AM05 run on 1T-VSe2 in P-3m1 (remark: it relaxed far from the starting structure) finished: magnetization M = 0.13 Bohr magnetons per atom
r2SCAN+D3 run on Cl₄W in C2/m finished: magnetization M = 0.00 Bohr magnetons per atom